Calculated properties

According to MS1, a Pt substitutional on Ir in strontium iridium cobalt silicide Sr2IrCoSi2 in P-4m2 (1 in 4) has a density of states within about 0.4 eV of the Fermi energy of 0.467 states/eV per atom.

At the PBEsol level, a Mo substitutional on Ti (8-fold site) in Ti-Rh compound Ti5Rh3 in P63/mcm (1 in 20) shows a density of states within about 0.4 eV of the Fermi energy of 1.135 states/eV per atom.

At the HSE03 level, a Sn substitutional on In in Hf-Pd-In compound HfPdIn in P31m (1 in 9) (remark: doubtful: this method may have relaxed the cell to another structure than the given one) shows a density of states within about 0.4 eV of the Fermi energy of 0.360 states/eV per atom.

At the PBEsol level, a C substitutional on Al in copper aluminum oxide CuAl2O4 in I41/amd (1 in 8) shows a density of states within about 0.4 eV of the Fermi energy of 0.331 states/eV per atom, a spin polarization around the Fermi energy of -67.47 %, a total magnetic moment per cell of 3 Bohr magnetons and a largest local spin magnetic moment μ_spin of 0.549 Bohr magnetons.

According to r2SCAN, Fe2Co3Pt in P4/mmm has a density of states within about 0.4 eV of the Fermi energy of 0.482 states/eV per atom, a spin polarization around the Fermi energy of -50.27 % and a largest local spin magnetic moment μ_spin of 3.027 Bohr magnetons.

According to r2SCAN-L, the hafnium niobium carbide Hf6NbC7 in R-3m has a density of states within about 0.4 eV of the Fermi energy of 0.187 states/eV per atom.

At the PBEsol level, the neutral Pd vacancy (next to 2 Au and 10 Pd) in Pd-Au compound Pd8Au in I4/mmm (27-atom cell) shows a density of states within about 0.4 eV of the Fermi energy of 1.602 states/eV per atom.

At the vdW-DF3-opt2 level, the Hf-Pd-Sn compound Hf2Pd9Sn in P4/mmm shows a density of states within about 0.4 eV of the Fermi energy of 0.165 states/eV per atom.

According to BEEF-vdW, a Cl substitutional on Se (next to 1 Ge and 1 Sb) in GeSb3Se6 in P1 (1 in 18) (remark: doubtful: the cells may differ in a second way, such as a distortion that only some of them made, so their differences needn't come from the stated change) has a density of states within about 0.4 eV of the Fermi energy of 0.444 states/eV per atom.

At the r2SCAN level, the Fe-Ni compound Fe5Ni3 in R3m shows a density of states within about 0.4 eV of the Fermi energy of 0.849 states/eV per atom, a spin polarization around the Fermi energy of -68.15 % and a largest local spin magnetic moment μ_spin of 2.944 Bohr magnetons.

At the r2SCAN+D3(BJ) level, a Ru substitutional on vanadium (7-fold site) in vanadium sulfide V5S4 in I4/m (6.67% Ru) shows a density of states within about 0.4 eV of the Fermi energy of 0.575 states/eV per atom.

At the r2SCAN level, Hf4GaN2 in P21/m shows a density of states within about 0.4 eV of the Fermi energy of 0.329 states/eV per atom.